r2SCAN predicts that Mn2WB4(112) (Immm) has an electron work function of 4.75 eV.
r2SCAN predicts that GaNb6Ca (P4/nmm) has an E_form of -0.02 eV atom⁻¹.
r²SCAN+rVV10 gives V3Sb4 (C2/m) an E_form of -0.12 eV atom⁻¹.
a learned potential, on a structure that the potential relaxed and DFT didn't gives ZrW2Mn4B4 (I4/mmm) an equilibrium volume V0 from ML force field relaxation only (no DFT relaxation) of 10.72 Å3/atom, a MLFF formation energy E_form of the MLFF-optimised structure without DFT re-optimisation of -0.321 eV atom⁻¹ and a ML-potential decomposition energy (negative if stable, structure relaxed by the potential and not by DFT) of 152 meV per atom.
r²SCAN+rVV10 gives Al2HgO4 (P21/c) an E_form of -2.53 eV atom⁻¹.
r2SCAN gives CuNiVMg3 (F-43m) an atomic volume of 16.2 Å3/atom.
r²SCAN+U+rVV10 predicts that Mo2Cu3O9 (P-1) has a bulk modulus of 55 GPa.
r2SCAN gives the (0001) surface of NaTi3N4 (R-3m) (another cut) a surface energy γ of 1.64 J m⁻².
r2SCAN predicts that CsSrI3 (cesium strontium iodide) (Cmcm) has a net magnetic moment μ of 0.00 μB/atom.
the learned potential PET-MAD, at its own relaxed structure and not DFT's gives Zn4Ir (P63/mmc) a MLIP-relaxed volume of 14.43 Å3/atom, an E_f (MLIP energies, MLIP-relaxed geometries) of -0.174 eV atom⁻¹ and a ML-potential decomposition energy (negative if stable, all structures relaxed with the same potential) of 105 meV per atom.
r²SCAN+rVV10 gives AlSi5B23(-111) (P1) (remark: may be polar) a surface energy γ of 2.38 J m⁻².
r²SCAN+U predicts that Fe2Si2O7 (C2/m) has a largest atomic magnetic moment of 4.01 μ_B, a μ_0M_s of 0.00 T and an energy gain of the FM state over the most stable alternative spin configuration of -38 meV per magnetic atom.